Within harmonic transition-state theory on RPBE//rev-vdW-DF2, the reaction Al(Cp)* → Al* + (Cp)* on Al/Ni-terminated NiAl(110) is found to have a base-10 logarithm of the forward reaction rate constant in s⁻¹ at 200 °C of -10.9, a base-10 logarithm of the forward reaction rate constant in s⁻¹ at 300 °C of -6.8, a base-10 logarithm of the forward reaction rate constant in s⁻¹ at 400 °C of -4.0, a log10(k_rev/s⁻¹) at 300 °C, per site at unit coverages of 10.3 and a log10 of the reaction probability per gas-surface collision at 300 °C of -8.7.

Within r2SCAN-D4//ωB97X-D3(BJ), the gas-phase dissociation ZnH(iPr) → Zn(iPr) + H (remark: not checked against measurements) is found to have a bond cleavage energy at 0 K of 3.14 eV.

Ir at an interstitial site in 4H-SiC (ground-state structure at each charge state q) was studied in r2SCAN meta-GGA (remark: not checked against measurements), where its (+1/0) charge transition level above the VBM equals 1.40 eV, its pressure dependence of the (+1/0) level above E_V, d(E_T − E_V)/dP equals 1 meV/GPa and its shift per unit pressure of the (+1/0) trap depth measured from the conduction band edge, E_C − E_T equals 1 meV/GPa.

RhCl(CO)2* + B* → Rh(CO)2* + BCl* on Rh(211) was studied in r2SCAN+rVV10//rev-vdW-DF2 (remark: the same calculation in rev-vdW-DF2 missed its lab check; a lower path, on which other bonds change too, may exist; the barrier may be too low, as DFT didn't follow the whole path; the slab's lower magnetic state isn't used), where its reaction barrier referenced to the separately adsorbed reactants equals 1.45 eV.

Within RPBE//rev-vdW-DF2, CH3CCH2 adsorbed on Si-terminated tetragonal WSi2(112) (remark: the same calculation in rev-vdW-DF2 missed its lab check) is found to have a ΔE_form (ref. CH4(g) and H2(g)) of 2.86 eV.

the gas-phase reaction TiCl3(OiPr) → TiCl3 + OiPr was studied in r2SCAN-D4//PBE0-D3(BJ) (remark: not checked against measurements), where its bond dissociation enthalpy (BDE) at 298 K equals 414.8 kJ mol⁻¹.

Within r2SCAN meta-GGA, an O atom (bonded to 3 Ga; 2.59 Å from the defect) at an O vacancy (charge 0; the missing O was bonded to 1 Ga and 2 Zn; nearest metals Zn at 1.3 Å, Ga at 1.8 Å, Zn at 2.8 Å, Ga at 3.0 Å and Zn at 3.1 Å) in amorphous Ga-Zn mixed oxide with a molar Ga-to-Zn ratio of 2:1 (remark: such values missed their lab check; a learned potential made the glass; includes a lasting rearrangement of the glass) is found to have an oxygen-17 quadrupolar coupling C_Q of 4.98 MHz and a η_Q of 0.65.

the gas-phase reaction BiH2(NEt2) → BiH3 + EtN=CHMe was studied in CCSD(T)//PBE0-D3(BJ) (remark: not checked against measurements), where its enthalpy of activation at 298 K (one step) equals 248.4 kJ mol⁻¹.

Within rev-vdW-DF2, an adlayer of MeCp on Si-terminated ZrSi2(021) (axes c < a < b) (0.92 nm² of surface per periodic cell) is found to have a Φ at 4.4 adsorbates per nm² of 3.80 eV, a mean net charge per adsorbate from Bader analysis, coverage 4.4 per nm² of -0.62 e, a Φ at 5.5 adsorbates per nm² of 3.66 eV and a mean net charge per adsorbate from Bader analysis, coverage 5.5 per nm² of -0.63 e.

Within ωB97M-V/C-PCM//B3LYP-D4, aqueous-phase rupture of the Si–O linkage in Si(OH)3-OGe(OH)3, a cluster mimicking the oxide on SiGe, by HF in the presence of H3O⁺ (microsolvated by 3 additional H2O, c(preassociated etchant) = 1 mol/L, associative path) (remark: this method missed its lab check; in ωB97M-V/SMD it lies below a neighboring minimum, so is no barrier from that side) is found to have a Gibbs free energy change from the isolated reactants to the second transition state (hydrogen transfer) at 25 °C of 27.8 kJ mol⁻¹.

Within a collision-limit estimate on ωB97M(2)//PBE0-D3(BJ), the gas-phase reaction Y(acnac)3 → Y(acnac)2 + acnac (acnac: 4-methylamino-3-penten-2-onato) (remark: not checked against measurements; the functionals disagree widely) is found to have a log₁₀ of the upper-bound high-pressure-limit rate coefficient in s⁻¹ at 200 °C of -35.6, a log₁₀ of the upper-bound high-pressure-limit rate coefficient in s⁻¹ at 300 °C of -25.7 and a log₁₀ of the upper-bound high-pressure-limit rate coefficient in s⁻¹ at 400 °C of -18.7.

the gas-phase dissociative electron attachment e⁻ + WF5(NEt2) → WF5⁻ + NEt2 was studied in B2GP-PLYP-D3(BJ)//ωB97X-D3(BJ) (remark: not checked against measurements), where its thermochemical threshold at 0 K equals 1.12 eV.